First-principles data

Task: estimate the r2SCAN+rVV10 result for brookite TiO2 with 4 Y for Ti and 2 O vacancies in 8 formula units (energetically most favorable arrangement found, stress-free cell (P21/c)) (remark: not checked against measurements; the brookite cell is probably only metastable; the brookite cell is partly reconstructed; the brookite cell's phonons weren't tested).
Answer: mean bond length of Y 2.303 Å, effective coordination number of Y 6.5, mean bond length of Ti 1.811 Å and effective coordination number of Ti 3.9